First-principles data

DFT (LDA) gives Cs substituting for Rb in Rb2CoS2 in Ibam (1 in 12) (remark: not the ground state) a net magnetic moment of the simulation cell (spin only) of 18 μB and a maximum site-projected spin moment of 2.265 μB. DFT-PBEsol predicts that Rb2NaCuF6 in Fm-3m has a maximum site-projected spin moment of 1.120 μB. DFT (LDA) gives a (010)-oriented surface of ZnCd4S4Se in Imm2, no. 44 (8.1 Å film) an EA of 4.5 eV. v2-sregTM gives AlGaInP3 in Cc, no. 9 (remark: doubtful) an effective mass of electrons of 0.36 m_0. HLE17 predicts that the point defect Vac_H^{0} (site 1 of 4) in ZnN2H4Te in P21, no. 4 (32-atom cell) has a net magnetic moment of the simulation cell (spin only) of 1 μB and a maximum site-projected spin moment of 0.516 μB. SCAN+rVV10 predicts that Cu2PtCo in I-4m2, no. 119 (remark: doubtful: it includes the strain energy of another functional's geometry) has a heat of formation of -0.1 eV per atom. hybrid DFT (HSE06) gives a (100)-oriented surface of AuCuCs2Cl6 in I4/mmm, no. 139 (7.1 Å film) a calculated Eg of 2.0 eV. BEEF-vdW predicts that the point defect Pd_Si in AlB2-type yttrium disilicide (1 in 16) has a substitution energy of -2.7 eV. DFT (r2SCAN) predicts that Al4Ag3Cu2 in Fmm2, no. 42 has a ρ of 6.867 g/cm^3, an average nearest-neighbor distance of 2.686 Å, a cell length a of 3.904 Å, a cell parameter along the b axis of 11.65 Å, a c lattice constant of 11.88 Å and a Cu–neighbour distance averaged over the 12 closest atoms of 2.737 Å. DFT (LDA) gives L12 Rh3V (remark: doubtful: it includes the strain energy of another functional's geometry) a heat of formation of -0.4 eV per atom. EAM (force field) gives a (110)-oriented surface of Al3CuAg4 in P2/m, no. 10 (7.4 Å film) (remark: doubtful: the cells may differ in a second way, such as a distortion that only some of them made, so their differences needn't come from the stated change) a surface energy γ of 1.0 J/m^2. HSE03 predicts that Cu3W2Mo2YO12 in C2/m, no. 12 (remark: doubtful: differences from other cells or methods may come from unequal k-meshes, smearings or other settings) has a maximum site-projected spin moment of 1.561 μB. DFT (LDA) predicts that the point defect Cl_S in WSeS (tungsten sulfoselenide) in P-6m2, no. 187 (1 in 8) (remark: doubtful: it includes the strain energy of another functional's geometry) has a substitution energy of 1.5 eV. MACE-MPA-0 (machine-learned potential) predicts that RhAs2 (rhodium diarsenide) in P21/c, no. 14 has a V/N of 18 Å³/atom. MACE-MPA-0 (machine-learned potential) gives Ti3SiO8 in Immm, no. 71 a heat of formation of -3.0 eV per atom. DFT (r2SCAN) predicts that the point defect Rh_Si in B20 cobalt monosilicide (1 in 16) has a calculated energy gap between occupied and unoccupied states of 0.000 eV. hybrid DFT (HSE06) gives a (100)-oriented surface of GaIn4P4As in Imm2, no. 44 (8.2 Å film) a calculated lowest direct bandgap of 1.788 eV. r2SCAN+D3(BJ)-ATM gives a (100)-oriented surface of WTi2B2 in P4/mbm, no. 127 (12.0 Å film) a work function φ of 3.9 eV. hybrid DFT (HSE06) predicts that the (001) surface of AgSbS2 in P2/c (10.8 Å film) has an ionization energy of 5.9 eV. GFN1-xTB (tight binding) gives the point defect Vac_Si^{0} (next to 2 C and 2 Ge) in SnSi7C2Ge6 in Imm2, no. 44 (32-atom cell) a DOS within ~0.4 eV of EF of 0.341 states/eV per atom. r2SCAN+D3(BJ)-ATM gives TaZrN3 in Pnma, no. 62 a V/N of 11 Å³/atom. HISS gives the point defect Vac_Se^{0} (6-fold site) in a sheet of Al2Mg2S2Se3 (36-atom cell) an EA of 2.8 eV. DFT-PBEsol gives a (100)-oriented surface of BiLaTe in Pnma, no. 62 (4.0 Å film) a surface energy γ of 0.9 J/m^2. DD-r2SCANH predicts that the point defect Vac_I^{0} (4-fold site) in α-cesium tetraiodocadmate (28-atom cell) (remark: doubtful) has a calculated widest gap in the density of states around EF of 2.697 eV. hybrid DFT (HSE06) predicts that a (110) film of Rh5CoAl4 (about 8 Å thick, with Cu for the outermost Al) has a DOS within ~0.2 eV of EF of 0.382 states/eV per atom, a near-EF spin polarization of -10.78 % and a maximum site-projected spin moment of 2.495 μB. r2SCAN+SOC gives the (11-20) surface of CaAu2AgAl2 in P-3m1 (8.9 Å film) (remark: doubtful: it includes the strain energy of another functional's geometry) a surface energy γ of 1.1 J/m^2. mBEEF gives a (110)-oriented surface of Heusler AlNi2V (10.1 Å film) a DOS within ~0.2 eV of EF of 0.831 states/eV per atom. DFT-PBEsol predicts that a (10-10)-oriented surface of In2La6Sb in P-62m, no. 189 (15.1 Å film) has a surface energy γ of 0.9 J/m^2. DFT-PBEsol predicts that the point defect Pd_Mo in Ga2Mo2C in P63/mmc, no. 194 (1 in 16) has a substitution energy of 0.7 eV. DFT (r2SCAN) predicts that M'-gadolinium tantalate has a maximum site-projected spin moment of 6.751 μB. Experimentally, GeS2 (amorphous, glass) has an optical gap of 3.2 eV (approximate). hybrid DFT (HSE06) gives GeS2 (germanium(IV) sulfide) in I-42d, no. 122 a calculated widest gap in the density of states around EF of 3.727 eV and a calculated energy gap between occupied and unoccupied states of 3.727 eV. MVS gives the point defect Cl_N in B1 aluminum nitride (12.5% Cl) (remark: doubtful) a net magnetic moment of the simulation cell (spin only) of 0.443 μB and a maximum site-projected spin moment of 0.026 μB.